{"formula": "Zn2BeTe3", "sg": "P3m1, No. 156", "xc": "r²SCAN", "arithmetic mean of the Voigt and Reuss shear moduli [GPa]": 28.87, "VRH-averaged elastic modulus E [GPa]": 73.20, "VRH Poisson's ratio": 0.268, "longitudinal sound velocity vl (polycrystalline) [km s⁻¹]": 4.091, "transverse elastic wave velocity in the polycrystal [km s⁻¹]": 2.304, "Debye temperature derived from elastic moduli [K]": 255.7}
{"formula": "Ga3Cu2NiZrSc2", "sg": "Amm2, No. 38", "xc": "GGA-PBEsol", "remark": "doubtful", "arithmetic mean of the Voigt and Reuss shear moduli [GPa]": 54.56, "VRH-averaged elastic modulus E [GPa]": 142.6, "VRH Poisson's ratio": 0.307, "longitudinal sound velocity vl (polycrystalline) [km s⁻¹]": 5.352, "transverse elastic wave velocity in the polycrystal [km s⁻¹]": 2.826, "Debye temperature derived from elastic moduli [K]": 376.8}
{"formula": "Ga5Al3TeSe7", "sg": "P3m1", "xc": "MACE-MPA-0+D3(BJ) (machine-learned potential)", "arithmetic mean of the Voigt and Reuss shear moduli [GPa]": 18.98, "VRH-averaged elastic modulus E [GPa]": 48.28, "elastic modulus C11 [GPa]": 76.85, "elastic modulus C12 [GPa]": 24.57, "elastic modulus C13 [GPa]": 17.10, "elastic modulus C33 [GPa]": 53.09}
{"formula": "AgGa2AsS2", "sg": "F222", "xc": "PET-OMat-S (machine-learned potential)", "arithmetic mean of the Voigt and Reuss shear moduli [GPa]": 25.98, "VRH-averaged elastic modulus E [GPa]": 67.96, "VRH Poisson's ratio": 0.308, "longitudinal sound velocity vl (polycrystalline) [km s⁻¹]": 4.474, "transverse elastic wave velocity in the polycrystal [km s⁻¹]": 2.356, "Debye temperature derived from elastic moduli [K]": 276.4}